First-principles data

Ag4CuIn (P3m1), neutral indium vacancy, 24-atom supercell, elemental reference states / GGA-PBEsol (remark: doubtful) / ΔEf: -0.40 eV
Cd3Hg3S5Se (P1), Ga substituting for Hg (site 1 of 3), 1 in 9 / r²SCAN / computed maximum gap around the Fermi energy: 0.557 eV / computed energy gap between occupied and unoccupied states: 0.000 eV
NbCo6Al5 (Cmmm) / HSE / computed electronic band gap: 0.00 eV
TaNi5 (C2/m) / r²SCAN / average DOS within approximately ±0.2 eV of the Fermi level: 0.782 states/eV per atom